Computed values

formula	space group	method	remark	highest-frequency Γ mode without LO–TO splitting [cm-1]
trigonal Ru2IrO6	No. 164	SevenNet-l3i5 (machine-learned potential)	without LO-TO splitting	626
Ga3Al2N3P2	R3m	DFT-PBEsol	without LO-TO splitting	692
orthorhombic Ag2SnSe2Te	No. 36	DFT-PBEsol	without LO-TO splitting	233
orthorhombic Sc2Pt5Zn	No. 55	DFT-PBEsol	without LO-TO splitting	266
tetragonal Au3Ag2	No. 139	EAM (force field)	without LO-TO splitting	148
cubic MgYScAl	No. 216	DFT-PBEsol	without LO-TO splitting	259
tetragonal FeCo2Pt5Ni2	No. 123	EAM (force field)	without LO-TO splitting	244
rhombohedral CoCuSn4	No. 166	SevenNet-l3i5 (machine-learned potential)	without LO-TO splitting	138
rhombohedral MgY2GeO6	No. 148	SevenNet-0 (machine-learned potential)	without LO-TO splitting	669
tetragonal RhCo4Al5	No. 123	PET-OMat-S (machine-learned potential)	without LO-TO splitting	393
YbGa	Pm-3m	PET-OMat-S (machine-learned potential)	without LO-TO splitting	130
monoclinic LaTl5S4	No. 12	DFT-PBEsol	without LO-TO splitting	252
hexagonal Ti4GaGeN2	No. 187	DFT-PBEsol	without LO-TO splitting	610
Cd2HgO3	Imm2	DFT (LDA)	without LO-TO splitting	462
tetragonal YZrAs	No. 129	PET-OMAD-S (machine-learned potential)	without LO-TO splitting	262
triclinic NbSeSI2	No. 2	rVV10	without LO-TO splitting	434
tetragonal SrSiAs2	No. 122	DFT-PBEsol	without LO-TO splitting	401
Pt5Cu2Ga	Pbam	DFT-PBEsol	without LO-TO splitting	223
monoclinic Cu2HfSSe2	No. 12	PET-MAD-S 1.6+D3(BJ) (machine-learned potential)	without LO-TO splitting	334
cubic MgMnRhPt	No. 216	MACE-MPA-0 (machine-learned potential)	without LO-TO splitting	313
tetragonal Li2RaSnSe4	No. 121	PET-MAD-S 1.6 (machine-learned potential)	without LO-TO splitting	261
ZrNi2Sn	P63/mmc	MACE-MPA-0 (machine-learned potential)	without LO-TO splitting	230
orthorhombic W3Mo2Ni	No. 38	PET-OMat-S (machine-learned potential)	without LO-TO splitting	242
rhombohedral BaVF6	No. 148	DFT-PBEsol	without LO-TO splitting	598
monoclinic TlAsSe3	No. 4	PET-MAD-S 1.6 (machine-learned potential)	without LO-TO splitting	288
ZnNbF6	R-3	DFT-PBEsol	without LO-TO splitting	606
trigonal LiSrZnF6	No. 149	DFT-PBEsol	without LO-TO splitting	450
monoclinic TiV5	No. 12	PET-OMat-S (machine-learned potential)	without LO-TO splitting	240
Pd5Ni2	I4/mmm	SevenNet-0 (machine-learned potential)	without LO-TO splitting	228
V2TiMoO8	Immm	DFT-PBEsol	without LO-TO splitting	690
orthorhombic HfZrSn	No. 62	DFT-PBEsol	without LO-TO splitting	204
tetragonal TiRu3RhAl3	No. 99	SevenNet-0 (machine-learned potential)	without LO-TO splitting	355